crystal  space group  system  method  remark  result
thiospinel CuZr2S4  -  relaxed using the r2SCAN functional  PBEsol + Boltzmann transport with a constant mean free path  not checked against measurements  transverse orbital magnetoresistance ratio averaged over three axes for field times mean free path of 100 T nm 0.48 %; transverse orbital magnetoresistance ratio averaged over three axes for field times mean free path of 1000 T nm 19 %; orbital Δρ/ρ (B ∥ I, three-axis average, Bℓ = 100 T nm) 0.052 %; orbital Δρ/ρ (B ∥ I, three-axis average, Bℓ = 1000 T nm) 1.3 %
TiN (100), bare  -  reaction MoF6 → MoF5* + F* at a full inhibitor layer of aniline (bound by aniline → C6H6N* + ½ H2; 4.5 per nm²), less one molecule per cell,, surface cell area 1.78 nm²  optB88-vdW//r2SCAN+rVV10  not checked against measurements  energy change of reaction from isolated reactants to adsorbed products -5.35 eV
the gas-phase dissociative electron attachment e⁻ + SiH2MeCl → SiH2Me + Cl⁻  -  -  PBE0-D3(BJ)//ωB97X-D3(BJ)  not checked against measurements  reaction threshold energy from thermochemistry at 0 K 1.18 eV
OSG (SiCOH) with one methyl group per three Si atoms (modeled as Si30C10O55H30)  -  one Ne atom, one cell's bottleneck, 9 Si/9 O ring, center 2.15 Å from nearest undisplaced glass atom, min. contact Ne–H 2.27 Å  transition-state theory on r2SCAN+rVV10  not checked against measurements; the glass is a bond-switching model; uncertain by an order of magnitude or more; a real film may be far more permeable  log10 permeability coefficient (mol m⁻¹ s⁻¹ Pa⁻¹) for that cell at 25 °C, dilute gas -14.5; log10 permeability coefficient (mol m⁻¹ s⁻¹ Pa⁻¹) for that cell at 200 °C, dilute gas -14.2; log10 permeability coefficient (mol m⁻¹ s⁻¹ Pa⁻¹) for that cell at 400 °C, dilute gas -14.0
Pt2Al3  P-3m1, No. 164  Al self-interstitial (Al_i), non-split, open-site interstitial, lowest E_f of those found  PBEsol + dilute-defect thermodynamics  not checked against measurements  apparent activation energy of defect formation at 300 °C in the perfectly stoichiometric compound 1.21 eV; E_f^eff (300 °C, 0.2 at.% excess Al) 0.54 eV; E_f^eff (300 °C, 0.2 at.% excess Pt) 2.02 eV
L21 AgAuZn2  -  -  HSE06  not checked against measurements  product of bulk resistivity and electron mean free path, ρ₀λ, for constant mean free path 8.49 ×10⁻¹⁶ Ω m²
CuAl2  I4/mcm  Cr on Cu's site, rich limits set by the pure elements or spontaneous vacancies, ignoring other compounds  r²SCAN  not checked against measurements  solution energy of Cr under Cu-rich conditions, relative to bulk Cr 1.02 eV; solution energy of Cr under Al-rich conditions, relative to bulk Cr 0.54 eV
ZnTe  F-43m  interstitial B  HSE06  this charge state isn't settled  closest boron–tellurium distance, charge state +3 2.17 Å; closest boron–zinc distance, charge state +1 1.94 Å; closest boron–zinc distance, charge state 0 2.07 Å; closest boron–zinc distance, charge state -1 2.01 Å
otherwise clean 2×1-reconstructed Si(001) with one P atom at the closest like top site that shares no bond with the site  -  reaction SiH2* → SiH* + H* (decomposition of an adsorbed fragment; the group's H moves to a surface Si atom that is bonded to its site) bridging neighbouring atoms of two dimers in one row (Si and Si), 2.36 nm² supercell  rev-vdW-DF2//r2SCAN+rVV10  r2SCAN+rVV10 missed its lab check on barriers  activation energy E_a 0.88 eV
Si  -  substitutional Be dopant (Be_Si), charge -1, spin 1/2, about C3v symmetry, nucleus: Si with 4 Si at 2.36 to 2.37 Å, 3.93 Å from the atom with the most spin, mean of 3 alike  r2SCAN on HSE06 geometries  probably depends on the cell's size; the isotropic part lacks core polarization  ²⁹Si isotropic hf coupling (A_xx + A_yy + A_zz)/3 -9.84 MHz; ²⁹Si anisotropic HFCC A_aniso (A∥ = A_iso + 2A_aniso) -3.81 MHz
chlorinated α-Al2O3(0001), with 5.1 terminal Cl and 5.1 bridging OH per nm²  -  band of the antisymmetric Al-O stretch of OH bonded to three Al (mixed with the skeletal bend at OH bonded to three Al; motion of the slab's own bonds; 7 modes per cell), 1.4 nm² surface cell  rev-vdW-DF2  such values missed their lab check in r2SCAN+rVV10  intensity-weighted centroid of the harmonic frequencies 633 cm⁻¹
KPb2  P6_3/mmc, No. 194  relaxed using the r2SCAN functional  HSE06  -  mean Fermi velocity v_F 9.14 ×10⁵ m/s
Pt  Fm-3m, No. 225  O in an interstitial position (O_i), lowest-energy site, O coordinated by 4 Pt, O from H2O with H2 released  r2SCAN+rVV10 on rescaled r2SCAN geometries  the same calculation in r2SCAN missed its lab check on heats of solution; run without spin, though r2SCAN would give the crystal moments  heat of solution without zero-point correction 3.92 eV; solution energy E_sol with r²SCAN ZPE 3.72 eV
a-WO3 surface (4.1 OH nm⁻²) representing the native oxide of tungsten  -  reaction O-[C3H9Si]* + MoCl5 → O-MoCl4* + [C3H9Si]Cl at a full inhibitor layer of (dimethylamino)trimethylsilane (bound by SiMe3(NMe2) + H* → SiC3H9* + C2H7N; 2.7 per nm²), less one molecule per cell,, surface cell area 1.46 nm²  r2SCAN+rVV10  an unconfirmed saddle; one patch of a glass that a learned potential made  Si–Cl distance between the reacting atoms in the transition state 2.49 Å; Mo–O distance between the reacting atoms in the transition state 2.00 Å; Si–O distance between the reacting atoms in the transition state 2.21 Å; Mo–Cl distance between the reacting atoms in the transition state 2.44 Å
(Al, H) co-doped rutile TiO2 (1 Ti-site Al and 1 interstitial H in 8 f.u.)  -  lowest-energy site configuration examined, film of (001) orientation biaxially strained to +2%, P1 space group, axes as in ideal rutile with b ≥ a  LDA  the same calculation in r2SCAN+rVV10 missed its lab check; r2SCAN+rVV10 missed a lab check of how strain shifts anatase's soft mode; undoped rutile TiO2 comes out much too soft  a-axis soft-mode frequency 119 cm⁻¹; ω_soft (E ∥ b) 102 cm⁻¹; frequency of the c-polarised soft phonon 102 cm⁻¹; ratio of the soft-mode dielectric strength to the ionic permittivity along a 0.12; ratio of the soft-mode dielectric strength to the ionic permittivity along b 0.19; relative weight of the soft mode in the phonon part of the permittivity (E ∥ c) 0.13
MoO(OH)I2(a) → MoOI2(a) + OH(a) on the molybdenum (321) surface  -  -  optB88-vdW//rev-vdW-DF2  this method puts whole depositions too far uphill; a bond is so stretched that an adsorbate may be little more than its pieces  reaction energy with each species adsorbed separately -0.61 eV
gaseous Co(MeCp)H⁺  -  triplet, rearranged, cation of: hydrido(methylcyclopentadienyl)cobalt  ωB97X-D3(BJ)  -  ZPVE 3.361 eV
gas-phase dissociative electron attachment e⁻ + SiH2Et2 → SiH2Et⁻ + C2H5  -  -  B2GP-PLYP-D3(BJ)//ωB97X-D3(BJ)  not checked against measurements  reaction threshold energy from thermochemistry at 0 K 2.48 eV
cyclo[CCH2CH2CHCHCH2CH2CH] adsorbate on the Si-terminated IrSi(011) facet (axes b < a < c)  -  -  r2SCAN+rVV10//rev-vdW-DF2  the same calculation in rev-vdW-DF2 missed its lab check  formation energy relative to CH4(g) and H2(g) 7.70 eV
amorphous InGaZnO4 quenched at 3 K/ps  -  O atom (neighbours Zn at 1.90 Å (which has 5 O), Zn at 2.00 Å (4 O), In at 2.13 Å (5 O); 2.42 Å from the defect) at an O vacancy holding one H (charge -1; as H on metal; the missing O was bonded to 2 Ga and 1 Zn; nearest metals Zn at 1.4 Å, Ga at 1.4 Å, Ga at 2.0 Å, Zn at 3.4 Å and Zn at 3.7 Å)  LAK on r2SCAN geometries  such values missed their lab check; a learned potential made the glass; it may ionize in a larger cell; metals trap two of the electrons, and in HSE06 such forms are almost never as stable as charge +1  ¹⁷O C_Q -2.40 MHz; EFG tensor asymmetry 0.07
gaseous WOF4(NHMe2)  -  name: (dimethylamine)tetrafluorooxotungsten  binary-encounter-Bethe (BEB) theory on Hartree-Fock orbitals with an ωB97M-V threshold  not checked against measurements; Hartree-Fock's electronic state may differ from DFT's  total electron-impact ionization cross section at 12 eV 0.0706 Å²; total electron-impact ionization cross section at 15 eV 0.334 Å²; total electron-impact ionization cross section at 20 eV 2.19 Å²; total electron-impact ionization cross section at 30 eV 7.10 Å²; total electron-impact ionization cross section at 50 eV 12.3 Å²; total electron-impact ionization cross section at 70 eV 14.3 Å²
amorphous HfO2 with 6.7 OH per nm²  -  reaction O-H* + PH3 → O-PH2* + H2, 1.19 nm² cell  rev-vdW-DF2//r2SCAN+rVV10  not checked against measurements; one patch of a glass that a learned potential made  energy change of reaction from isolated reactants to adsorbed products -0.01 eV; reaction energy to the fully separated products, referenced to the separated reactants 0.06 eV; energy cost of desorbing the volatile by-product 0.08 eV
gaseous Hf(MeCp)F3  -  -  PBE0-D3(BJ)  -  shortest center-to-ligand Hf-C distance 2.484 Å; max. Hf-C bond length (central atom to ligand) 2.524 Å; d(Hf-F), centre to ligand 1.906 Å; central Hf atomic charge from intrinsic atomic orbitals 1.80 e; atoms-in-molecules (AIM) charge of the central Hf atom 2.65 e
NiAl  Pm-3m  free-standing 0.61 nm thick (110) film, 3 atomic layers, with 8.6 Cl atoms/nm² adsorbed in an ordered layer on the top face, 300 K, current along [1-10]  PBEsol on rescaled r2SCAN geometries  not checked against measurements; the adsorbed atoms are so close that they probably repel and overlap  Sharvin conductance per unit width with E_F shifted by -0.2 eV 3.91 G₀/nm; Sharvin conductance per unit width with E_F shifted by -0.1 eV 4.19 G₀/nm; Sharvin conductance per unit width with E_F shifted by +0.1 eV 5.56 G₀/nm; Sharvin conductance per unit width with E_F shifted by +0.2 eV 6.00 G₀/nm